Computed values

[DFT-r2SCAN] Ti3RhP2 (P-4m2): density of states at the Fermi energy = 0.74 per eV per atom
[DFT-r2SCAN] SrIrIn5 (P4/mmm): density of states at the Fermi energy = 0.30 per eV per atom
[DFT-r2SCAN] LaCoZn (C2/m): density of states at the Fermi energy = 0.69 per eV per atom
[r2SCAN+rVV10] TlMnNbTe3 (P21/m): density of states at the Fermi energy = 0.21 per eV per atom
[DFT-r2SCAN] Ca2Ni3RuSi4 (P-4m2): density of states at the Fermi energy = 0.42 per eV per atom
[r2SCAN+rVV10] Sr2Ag4InBi3 (P-4m2): density of states at the Fermi energy = 0.24 per eV per atom
[DFT-r2SCAN] Nb6MoNi (I4/mmm): density of states at the Fermi energy = 0.69 per eV per atom
[DFT-r2SCAN] Ca3MgAu3 (Cmcm): density of states at the Fermi energy = 0.54 per eV per atom
[DFT-r2SCAN] Y2HfAs3 (I4/mmm): density of states at the Fermi energy = 0.26 per eV per atom
[DFT-r2SCAN] Sr2RuGa3 (P63/mmc): density of states at the Fermi energy = 0.54 per eV per atom
[DFT-r2SCAN] YSc2Au4Zn (R-3m): density of states at the Fermi energy = 0.39 per eV per atom
[r2SCAN+U] Sr4Nb3VO12 (Im-3m): density of states at the Fermi energy = 0.14 per eV per atom
[DFT-r2SCAN] Ti3Ni2Pd2As4 (Pm): density of states at the Fermi energy = 0.20 per eV per atom
[DFT-r2SCAN] LaYAu2 (Amm2): density of states at the Fermi energy = 0.63 per eV per atom
[DFT-r2SCAN] Zr5Ni2Rh (I4/mcm): density of states at the Fermi energy = 1.19 per eV per atom
[DFT-r2SCAN] MgNi2Ga2 (P-3m1): density of states at the Fermi energy = 0.43 per eV per atom
[r2SCAN+rVV10] Sn6SeS5 (C2/m): density of states at the Fermi energy = 0.002 per eV per atom
[DFT-r2SCAN] Sc3SiN (Pm-3m): density of states at the Fermi energy = 0.54 per eV per atom
[DFT-r2SCAN] Pd6InGa (P4/mmm): density of states at the Fermi energy = 0.80 per eV per atom
[DFT-r2SCAN] VAlGe (P4/nmm): density of states at the Fermi energy = 0.52 per eV per atom
[DFT-r2SCAN] La2MnPd3Ge4 (P-4m2): density of states at the Fermi energy = 0.41 per eV per atom
[DFT-r2SCAN] TaV2W2Si10 (I4/mmm): density of states at the Fermi energy = 0.25 per eV per atom
[DFT-r2SCAN] Sc4Co2PtZn (R-3m): density of states at the Fermi energy = 0.49 per eV per atom
[DFT-r2SCAN] SrMn2PN2 (P21): density of states at the Fermi energy = 0.18 per eV per atom
[r2SCAN+rVV10] Y4SbPSe2 (P2/m): density of states at the Fermi energy = 0.37 per eV per atom
[r2SCAN+rVV10] CaY2Te3 (P-3m1): density of states at the Fermi energy = 0.39 per eV per atom
[DFT-r2SCAN] Ni12ZnIn3 (P4/mmm): density of states at the Fermi energy = 0.63 per eV per atom
[DFT-r2SCAN] FePt6Ga (P4/mmm): density of states at the Fermi energy = 0.69 per eV per atom
[DFT-r2SCAN] Mg6Ni2Ga (Immm): density of states at the Fermi energy = 0.44 per eV per atom
[DFT-r2SCAN] Mn2Fe5SiB2 (P4/mbm): density of states at the Fermi energy = 0.33 per eV per atom
[r2SCAN+rVV10] Ca4BiAsN (Cmcm): density of states at the Fermi energy = 0.43 per eV per atom
[DFT-r2SCAN] V7Ga3 (C2/m): density of states at the Fermi energy = 0.55 per eV per atom